Relaxed structures from a DFT study of Ni on Ga's site at the P core of the 90° Shockley partial in GaP (F-43m)

They can include metastable forms and reference structures, such as a clean host or a free molecule. Learned potentials proposed many of the starting structures, and made any amorphous part.

The defect in the dipole's cell (Ga287NiP288, charge +1), relaxed in r2SCAN:
576
Lattice="18.8726 -18.9398 0.0166 21.1277 18.9398 -0.0294 0 0 15.4207" pbc="T T T"
Ga 17.286 -12.232 0.008
P 10.555 -9.882 0.017
P 17.27 -9.864 0.008
Ga 19.501 -9.071 0.005
P 19.548 -6.707 0.007
P 26.175 -6.695 0.003
Ga 8.265 -5.905 0.013
Ga 15.096 -5.909 0.003
Ga 21.779 -5.91 0.003
Ga 28.392 -5.92 0.018
P 34.845 -3.66 0.001
P 28.485 -3.554 0.012
P 8.181 -3.536 0.008
P 15.219 -3.542 0.001
P 21.91 -3.547 0
Ga 3.658 -2.766 0.004
Ga 17.495 -2.759 0.005
P 3.329 -0.402 0.027
P 17.809 -0.406 0.012
Ga 7.583 0.422 0.043
P 34.055 2.67 -0.003
P 20.328 2.756 0.001
P 13.816 2.891 0.003
Ga 16.012 3.615 0.006
Ga 22.573 3.558 -0.004
P 22.679 5.919 -0.001
P 29.417 5.853 0.031
P 16.073 5.954 0.01
Ga 18.283 6.722 0.001
Ga 24.921 6.697 0.002
Ga 31.663 6.656 -0.005
P 11.669 9.069 -0.009
P 18.298 9.072 0.004
P 24.953 9.065 -0.002
Ga 13.879 9.831 0.029
Ga 27.19 9.849 0.008
Ga 20.508 9.865 -0.005
P 20.468 12.225 -0.011
P 27.164 12.224 -0.009
Ga 16.055 12.943 -0.003
Ga 22.68 13.015 -0.015
Ga 18.128 16.147 -0.025
Ga 29.396 3.454 0.064
P 13.852 12.174 0.067
Ga 30.701 -2.768 0.198
Ga 13.393 0.593 0.237
P 31.345 -0.454 0.632
Ga 11.156 0.622 1.286
P 33.35 -0.606 1.67
P 11.765 -3.431 1.804
P 10.56 2.857 1.826
P 16.314 -16.178 1.925
Ga 18.528 -15.374 1.931
P 18.421 -13.015 1.931
P 25.044 -12.976 1.917
Ga 13.901 -12.266 1.937
Ga 20.636 -12.221 1.929
P 13.906 -9.874 1.933
P 20.612 -9.861 1.93
P 27.22 -9.842 1.919
Ga 9.438 -9.053 1.948
Ga 16.149 -9.075 1.937
Ga 22.826 -9.063 1.93
Ga 29.442 -9.115 1.929
P 29.435 -6.784 1.933
P 9.451 -6.651 1.935
P 16.195 -6.699 1.941
P 22.863 -6.707 1.929
Ga 18.445 -5.916 1.936
Ga 25.081 -5.923 1.926
Ga 11.707 -5.832 1.88
P 25.183 -3.564 1.919
P 4.821 -3.543 1.941
P 18.574 -3.55 1.941
Ga 33.762 -2.915 1.938
Ga 27.401 -2.803 1.926
Ga 14.12 -2.709 1.913
Ga 20.828 -2.75 1.925
P 21.144 -0.396 1.909
P 27.738 -0.449 1.864
Ga 23.418 0.405 1.856
Ga 37.746 0.403 1.874
P 4.072 2.768 1.917
P 17.035 2.761 1.935
P 23.686 2.759 1.916
Ga 32.817 3.409 1.922
Ga 25.966 3.52 1.924
Ga 6.236 3.621 1.883
Ga 19.256 3.555 1.932
Ga 12.725 3.698 1.901
P 32.787 5.822 1.916
P 19.358 5.914 1.93
P 26.047 5.894 1.926
P 12.766 6.017 1.928
Ga 14.986 6.732 1.937
Ga 21.58 6.712 1.928
Ga 8.365 6.766 1.879
P 21.612 9.075 1.925
P 28.331 9.056 1.937
Ga 17.194 9.846 1.934
Ga 23.838 9.865 1.924
P 17.156 12.194 1.933
P 23.81 12.233 1.916
Ga 19.35 13.002 1.919
Ga 26.037 13.027 1.919
P 19.242 15.36 1.904
Ga 21.43 16.167 1.898
P 21.119 18.53 1.885
Ga 31.625 -6.011 2.027
Ga 7.051 -2.725 1.969
P 14.597 -0.385 1.999
Ga 4.417 0.415 1.96
Ga 16.814 0.401 1.969
Ga 28.307 6.661 1.962
P 14.987 9.07 1.95
P 6.712 -0.359 2.058
P 30.476 2.662 2.056
P 31.584 -3.671 2.151
Ga 29.929 0.343 2.329
P 11.218 -0.343 3.53
Ga 26.619 0.386 3.738
Ga 34.308 0.379 3.7
Ga 26.115 -9.095 3.849
P 12.814 -6.64 3.837
P 28.337 -3.755 3.847
Ga 24.129 -2.761 3.843
Ga 10.716 -2.668 3.776
P 3.302 -0.413 3.847
P 24.402 -0.405 3.821
P 36.613 -0.415 3.76
Ga 1.064 0.405 3.831
P 34.047 2.73 3.832
P 13.733 2.78 3.82
P 7.309 2.904 3.836
Ga 36.29 3.544 3.82
Ga 22.585 3.555 3.847
Ga 9.503 3.689 3.763
P 9.469 6.017 3.8
Ga 24.933 6.708 3.85
P 24.973 9.084 3.848
P 20.46 12.213 3.846
P 27.214 12.277 3.843
Ga 22.671 13.005 3.841
P 22.557 15.367 3.829
Ga 18.13 16.17 3.823
P 19.645 -16.175 3.858
Ga 21.842 -15.367 3.86
P 15.064 -13.029 3.86
P 21.741 -13.015 3.858
Ga 17.295 -12.232 3.859
Ga 23.941 -12.218 3.854
P 10.558 -9.879 3.872
P 17.276 -9.866 3.86
P 23.909 -9.87 3.856
Ga 19.505 -9.075 3.859
Ga 12.79 -9.039 3.854
P 26.121 -6.76 3.855
P 19.55 -6.712 3.859
Ga 28.341 -6.071 3.861
Ga 15.082 -5.881 3.868
Ga 21.777 -5.914 3.856
Ga 8.332 -5.812 3.867
P 21.9 -3.554 3.852
P 34.85 -3.625 3.877
P 15.179 -3.508 3.88
P 8.345 -3.392 3.864
Ga 3.635 -2.776 3.858
Ga 17.476 -2.744 3.868
P 17.819 -0.394 3.92
Ga 13.486 0.415 3.902
Ga 20.083 0.401 3.867
P 27.072 2.717 3.871
P 20.342 2.757 3.855
Ga 15.955 3.553 3.856
P 16.042 5.911 3.863
P 22.691 5.921 3.85
P 29.422 5.854 3.918
Ga 18.261 6.693 3.857
Ga 31.676 6.66 3.852
Ga 11.677 6.768 3.853
P 18.287 9.049 3.857
P 11.666 9.097 3.857
Ga 13.887 9.826 3.881
Ga 20.497 9.852 3.852
Ga 27.214 9.886 3.856
P 13.866 12.162 3.913
Ga 16.054 12.963 3.864
Ga 7.635 0.601 4.018
Ga 29.405 3.461 3.978
Ga 30.454 -2.903 4.096
P 29.885 -0.604 4.632
Ga 10.067 0.619 5.302
P 27.812 -0.596 5.514
P 33.435 -0.464 5.684
Ga 37.73 0.4 5.698
P 10.523 2.876 5.699
Ga 8.369 6.756 5.742
P 21.124 18.537 5.726
P 16.299 -16.179 5.784
Ga 18.52 -15.38 5.787
P 18.416 -13.019 5.791
P 25.042 -12.974 5.791
Ga 13.942 -12.223 5.79
Ga 20.632 -12.227 5.789
P 20.605 -9.867 5.789
P 13.924 -9.846 5.781
P 27.221 -9.846 5.777
Ga 9.44 -9.052 5.8
Ga 16.165 -9.064 5.787
Ga 22.818 -9.073 5.784
Ga 29.437 -9.101 5.804
P 29.433 -6.768 5.809
P 9.45 -6.651 5.796
P 16.207 -6.696 5.785
P 22.849 -6.719 5.787
Ga 25.066 -5.952 5.784
Ga 18.453 -5.915 5.787
Ga 11.704 -5.835 5.781
P 4.806 -3.561 5.78
P 18.582 -3.553 5.786
P 25.141 -3.601 5.783
P 11.754 -3.433 5.775
Ga 27.353 -2.902 5.759
Ga 20.834 -2.754 5.783
Ga 33.739 -2.828 5.784
Ga 7.031 -2.742 5.774
Ga 14.08 -2.684 5.825
P 6.539 -0.399 5.831
P 21.149 -0.401 5.792
Ga 4.314 0.417 5.78
Ga 16.676 0.407 5.837
Ga 23.388 0.415 5.768
P 4.068 2.775 5.771
P 17.017 2.757 5.788
P 23.677 2.767 5.78
Ga 19.25 3.544 5.779
Ga 25.946 3.547 5.773
Ga 32.919 3.53 5.801
Ga 6.24 3.624 5.791
Ga 12.749 3.607 5.762
P 19.355 5.907 5.782
P 26.04 5.914 5.784
P 32.84 5.9 5.78
P 12.752 5.953 5.77
Ga 14.968 6.711 5.791
Ga 21.58 6.703 5.777
Ga 28.294 6.693 5.817
P 14.978 9.056 5.806
P 21.611 9.068 5.777
P 28.327 9.076 5.791
Ga 17.19 9.83 5.783
Ga 23.838 9.856 5.775
P 17.159 12.178 5.779
P 23.805 12.223 5.767
Ga 19.349 13.005 5.77
Ga 26.032 13.013 5.766
P 19.24 15.367 5.755
Ga 21.431 16.172 5.755
Ga 31.642 -6.031 5.862
P 31.61 -3.695 5.943
P 14.362 -0.327 5.942
P 30.683 2.698 5.923
Ga 31.291 0.4 6.22
P 9.764 -0.396 7.421
Ga 10.412 -2.706 7.623
P 24.548 -0.403 7.635
Ga 26.86 0.391 7.584
Ga 34.534 0.368 7.574
Ga 9.484 3.669 7.645
P 19.64 -16.176 7.717
Ga 21.84 -15.371 7.717
P 15.067 -13.019 7.722
P 21.746 -13.012 7.716
Ga 17.296 -12.225 7.722
Ga 23.941 -12.186 7.712
P 10.559 -9.871 7.731
P 17.274 -9.858 7.72
P 23.923 -9.838 7.713
Ga 12.798 -9.06 7.713
Ga 19.504 -9.069 7.718
Ga 26.137 -9.058 7.705
P 12.839 -6.675 7.693
P 19.547 -6.705 7.72
P 26.163 -6.708 7.713
Ga 8.266 -5.906 7.725
Ga 15.1 -5.905 7.715
Ga 21.777 -5.912 7.716
Ga 28.381 -5.948 7.731
P 34.843 -3.651 7.694
P 28.446 -3.585 7.725
P 8.182 -3.536 7.719
P 15.221 -3.539 7.713
P 21.904 -3.548 7.715
Ga 3.658 -2.765 7.716
Ga 17.497 -2.757 7.718
Ga 24.138 -2.749 7.707
P 3.325 -0.402 7.741
P 17.812 -0.405 7.725
P 36.743 -0.426 7.657
Ga 1.053 0.402 7.709
Ga 20.06 0.401 7.706
P 27.108 2.738 7.675
P 34.075 2.708 7.717
P 7.336 2.79 7.693
P 20.329 2.756 7.711
P 13.815 2.891 7.713
Ga 16.012 3.616 7.716
Ga 22.573 3.557 7.705
Ga 36.297 3.555 7.7
P 22.68 5.918 7.709
P 29.426 5.865 7.739
P 9.461 5.998 7.667
P 16.072 5.956 7.719
Ga 11.676 6.737 7.696
Ga 18.283 6.721 7.71
Ga 24.921 6.698 7.712
Ga 31.676 6.671 7.713
P 11.669 9.069 7.703
P 18.299 9.071 7.712
P 24.954 9.066 7.708
Ga 13.882 9.826 7.738
Ga 27.191 9.849 7.72
Ga 20.508 9.866 7.704
P 20.468 12.226 7.699
P 27.165 12.223 7.702
Ga 16.055 12.944 7.701
Ga 22.68 13.016 7.696
P 22.572 15.38 7.684
Ga 18.13 16.147 7.686
Ga 7.581 0.422 7.753
Ga 29.417 3.477 7.796
P 13.855 12.168 7.776
Ga 30.669 -2.887 7.932
Ga 13.394 0.593 7.946
P 31.267 -0.597 8.447
Ga 11.156 0.621 8.994
P 33.327 -0.612 9.346
P 11.765 -3.432 9.515
P 10.56 2.855 9.536
Ga 18.527 -15.375 9.649
P 18.42 -13.017 9.647
P 25.044 -12.975 9.629
Ga 20.635 -12.221 9.643
P 13.906 -9.875 9.646
P 20.612 -9.862 9.643
P 27.22 -9.842 9.631
Ga 16.149 -9.076 9.65
Ga 22.826 -9.063 9.642
Ga 29.441 -9.117 9.644
P 29.437 -6.786 9.649
P 9.451 -6.652 9.648
P 22.864 -6.706 9.642
Ga 18.445 -5.916 9.649
Ga 25.081 -5.922 9.639
Ga 11.707 -5.833 9.594
P 25.183 -3.564 9.635
Ga 33.76 -2.932 9.634
Ga 27.401 -2.801 9.649
Ga 14.12 -2.709 9.625
Ga 20.829 -2.749 9.642
P 21.15 -0.397 9.626
P 27.726 -0.448 9.573
Ga 23.426 0.404 9.579
Ga 37.734 0.401 9.613
P 4.073 2.768 9.629
P 17.035 2.762 9.645
P 23.69 2.758 9.621
Ga 25.971 3.521 9.626
Ga 6.236 3.621 9.594
Ga 19.256 3.555 9.642
Ga 12.725 3.697 9.611
P 32.788 5.821 9.634
P 19.358 5.914 9.64
P 26.048 5.894 9.632
P 12.766 6.015 9.639
Ga 14.986 6.73 9.647
Ga 21.58 6.712 9.637
Ga 8.365 6.765 9.592
P 21.612 9.075 9.634
P 28.332 9.052 9.648
Ga 17.194 9.844 9.64
Ga 23.838 9.865 9.634
P 17.155 12.192 9.637
P 23.809 12.232 9.626
Ga 19.349 13.001 9.628
Ga 26.037 13.027 9.63
P 19.24 15.36 9.615
Ga 21.429 16.167 9.611
P 21.111 18.529 9.607
P 16.311 -16.18 9.651
Ga 13.901 -12.267 9.652
Ga 9.438 -9.055 9.664
P 16.195 -6.699 9.654
Ga 31.636 -6.042 9.75
P 4.821 -3.543 9.652
P 18.574 -3.55 9.654
Ga 7.052 -2.725 9.679
P 14.597 -0.385 9.71
Ga 4.418 0.415 9.671
Ga 16.814 0.402 9.681
Ga 32.821 3.41 9.652
Ga 28.309 6.655 9.68
P 14.987 9.068 9.661
P 6.713 -0.359 9.769
P 30.475 2.676 9.774
P 31.597 -3.709 9.882
Ga 29.884 0.384 10.081
P 11.215 -0.343 11.239
P 12.812 -6.647 11.549
Ga 10.715 -2.668 11.487
P 24.425 -0.406 11.543
P 36.567 -0.428 11.484
Ga 34.211 0.316 11.477
Ga 1.067 0.405 11.545
Ga 26.651 0.388 11.476
P 13.733 2.78 11.531
P 7.31 2.903 11.546
Ga 36.261 3.519 11.543
Ga 9.504 3.688 11.473
P 9.469 6.016 11.511
P 22.556 15.366 11.54
Ga 18.126 16.166 11.536
P 19.648 -16.175 11.572
Ga 21.845 -15.364 11.572
P 15.048 -13.05 11.575
P 21.744 -13.011 11.57
Ga 17.282 -12.243 11.574
Ga 23.944 -12.211 11.566
P 10.555 -9.893 11.586
P 17.27 -9.874 11.572
P 23.917 -9.86 11.568
Ga 19.501 -9.079 11.571
Ga 26.124 -9.079 11.561
Ga 12.784 -9.049 11.569
P 19.55 -6.715 11.572
P 26.139 -6.738 11.567
Ga 28.361 -6.034 11.575
Ga 15.079 -5.886 11.58
Ga 21.778 -5.914 11.569
Ga 8.332 -5.813 11.579
P 28.385 -3.706 11.562
P 21.906 -3.554 11.567
P 34.852 -3.639 11.577
P 15.177 -3.511 11.591
P 8.345 -3.392 11.575
Ga 3.634 -2.776 11.569
Ga 24.137 -2.759 11.563
Ga 17.474 -2.745 11.58
P 3.304 -0.413 11.558
P 17.818 -0.395 11.631
Ga 13.485 0.415 11.613
Ga 20.083 0.401 11.58
P 27.059 2.724 11.574
P 34.016 2.681 11.561
P 20.343 2.757 11.564
Ga 15.955 3.553 11.567
Ga 22.587 3.554 11.555
P 29.414 5.832 11.631
P 16.043 5.911 11.574
P 22.691 5.92 11.559
Ga 31.663 6.64 11.575
Ga 18.26 6.694 11.567
Ga 24.934 6.706 11.56
Ga 11.677 6.766 11.564
P 11.666 9.094 11.57
P 18.286 9.05 11.566
P 24.972 9.082 11.557
Ga 13.889 9.816 11.597
Ga 20.497 9.851 11.562
Ga 27.214 9.883 11.566
P 13.871 12.147 11.637
P 20.459 12.212 11.555
P 27.214 12.276 11.553
Ga 16.056 12.954 11.57
Ga 22.67 13.004 11.551
Ga 7.636 0.601 11.728
Ga 29.393 3.428 11.743
Ga 30.506 -2.826 11.816
P 30.084 -0.466 12.345
Ga 10.068 0.62 13.013
P 27.94 -0.535 13.225
P 33.267 -0.555 13.431
Ga 37.719 0.39 13.405
P 10.523 2.876 13.41
P 21.119 18.535 13.433
P 16.295 -16.188 13.494
Ga 18.515 -15.382 13.496
P 18.414 -13.021 13.501
P 25.044 -12.972 13.501
Ga 13.899 -12.273 13.502
Ga 20.631 -12.225 13.499
P 13.905 -9.88 13.491
P 20.609 -9.864 13.5
P 27.222 -9.842 13.488
Ga 9.437 -9.056 13.51
Ga 16.149 -9.084 13.498
Ga 22.824 -9.064 13.494
Ga 29.437 -9.096 13.513
P 29.434 -6.763 13.52
P 9.448 -6.654 13.506
P 16.2 -6.71 13.495
P 22.864 -6.707 13.497
Ga 18.447 -5.922 13.497
Ga 25.084 -5.927 13.495
Ga 11.702 -5.837 13.491
P 4.806 -3.562 13.489
P 18.58 -3.558 13.496
P 25.185 -3.572 13.493
P 11.752 -3.434 13.485
Ga 20.832 -2.756 13.494
Ga 27.407 -2.839 13.473
Ga 33.763 -2.849 13.498
Ga 7.031 -2.742 13.484
Ga 14.078 -2.685 13.536
P 6.542 -0.399 13.541
P 21.152 -0.403 13.502
Ga 4.318 0.417 13.489
Ga 16.673 0.407 13.546
Ga 23.394 0.412 13.482
P 4.072 2.776 13.481
P 17.017 2.757 13.498
P 23.671 2.765 13.491
Ga 32.809 3.391 13.522
Ga 19.251 3.545 13.489
Ga 25.937 3.545 13.484
Ga 6.242 3.626 13.501
Ga 12.75 3.606 13.472
P 32.791 5.812 13.494
P 19.355 5.908 13.493
P 26.037 5.913 13.495
P 12.752 5.952 13.481
Ga 14.969 6.708 13.504
Ga 21.58 6.703 13.487
Ga 28.294 6.686 13.528
Ga 8.37 6.759 13.452
P 14.98 9.052 13.522
P 21.611 9.067 13.487
P 28.325 9.071 13.501
Ga 17.19 9.83 13.494
Ga 23.838 9.854 13.485
P 17.158 12.178 13.492
P 23.805 12.222 13.477
Ga 19.348 13.002 13.481
Ga 26.031 13.012 13.476
P 19.238 15.362 13.466
Ga 21.428 16.171 13.464
Ga 31.637 -6.022 13.574
P 31.617 -3.69 13.659
P 14.359 -0.327 13.652
P 30.546 2.485 13.661
Ni 31.304 0.382 13.918
P 9.765 -0.396 15.132
Ga 10.411 -2.705 15.334
P 24.564 -0.4 15.345
Ga 34.485 0.319 15.26
Ga 26.89 0.395 15.284
P 19.643 -16.176 15.423
Ga 21.842 -15.37 15.425
P 15.056 -13.034 15.429
P 21.749 -13.01 15.425
Ga 23.943 -12.182 15.421
P 23.928 -9.833 15.422
Ga 12.792 -9.068 15.42
Ga 26.142 -9.048 15.415
P 12.836 -6.68 15.401
Ga 24.146 -2.743 15.41
P 36.727 -0.433 15.352
Ga 1.058 0.401 15.412
Ga 20.056 0.401 15.412
P 27.085 2.742 15.395
P 7.337 2.79 15.403
Ga 36.27 3.538 15.401
Ga 9.485 3.67 15.355
P 9.461 5.998 15.376
Ga 11.677 6.737 15.405
P 22.572 15.378 15.393
